crystal & case & method & remark & result \\
\hline
solid Y(iPr-guan)3 & molecular crystal in the P-1 structure, primitive cell of 2 formula units & r2SCAN-D4//rev-vdW-DF2 & the same calculation in rev-vdW-DF2 missed its lab check on differences between like compounds; melting and decomposition are ignored; this method overstates metal-organics' vapor pressures, on average over tenfold & log10 of the 25 °C saturation vapor pressure in Pa -3.9; log10 of the 150 °C saturation vapor pressure in Pa 2.7; log10 of the 200 °C saturation vapor pressure in Pa 4.3; log10 of the 250 °C saturation vapor pressure in Pa 5.7; sublimation temperature T$_{sub}$ at a vapour pressure of 1 mmHg 409 K \\
solid Al2(tmeda)(Me)6 & molecular crystal in the P21/c structure, primitive cell of 2 formula units & rev-vdW-DF2 & this method missed its lab check on differences between like compounds; melting and decomposition are ignored; this method overstates metal-organics' vapor pressures, on average over tenfold; a very soft mode may overstate the entropy and pressure; this functional's sublimation energies depend on the pseudopotentials & log10 of the 25 °C saturation vapor pressure in Pa -5.0; log10 of the 100 °C saturation vapor pressure in Pa -0.3; log10 of the 150 °C saturation vapor pressure in Pa 1.9; log10 of the 200 °C saturation vapor pressure in Pa 3.6; sublimation temperature T$_{sub}$ at a vapour pressure of 1 mmHg 429 K \\